First-principles data

| Formula | Symmetry | Case | Functional | K<sub>0</sub> [GPa] | experiment |
|---|---|---|---|---|---|
| KVSe2 | P63/mmc | - | r²SCAN | 60 | - |
| Sn<sub>4</sub>MgSe<sub>5</sub> | I4/m | - | r²SCAN | 44 | - |
| dicobalt phosphide (Co<sub>2</sub>P) | Fm-3m | - | r²SCAN | 244 | - |
| ScPt2Ga | P4/mmm | - | PBEsol | 171 | - |
| ZnLuGe | P6<sub>3</sub>/mmc | constrained to the LaZnGe lattice | r²SCAN | 37 | - |
| Pd<sub>7</sub>Nb<sub>6</sub> | R-3m | - | PET-OMat-S (machine-learned potential) | 180 | - |
| Ni<sub>3</sub>Ta | Pm-3m | - | PET-OMat-S (machine-learned potential) | 214 | - |
| AlCo | Pnma | - | PBEsol | 177 | AlCo (CsCl type, Pm-3m): bulk modulus 162 GPa |
| MgAu<sub>2</sub>Gd | Fm-3m | - | PET-OMat-S (machine-learned potential) | 75 | - |
| Pt3CuAl4 | Pmmm | - | PET-OMat-S (machine-learned potential) | 162 | - |
| Ta<sub>2</sub>Mn<sub>2</sub>CSi<sub>2</sub> | I4/mmm | - | PET-OMat-S (machine-learned potential) | 207 | - |
| Cd<sub>4</sub>RhLa<sub>2</sub>Ge<sub>2</sub> | I4/mmm | - | MACE-MPA-0 (machine-learned potential) | 52 | - |
| Hf3Sc2In3 | Immm | - | r²SCAN | 94 | - |
| Al<sub>2</sub>Ir<sub>2</sub>FeMnSc<sub>2</sub> | P-4m2 | - | PBEsol | 157 | - |
| In<sub>2</sub>La<sub>2</sub>ZnMg | Cmme | - | PET-OMat-S (machine-learned potential) | 43 | - |
| SnSr<sub>2</sub>Te<sub>3</sub> | P-3m1 | - | PBEsol | 39 | - |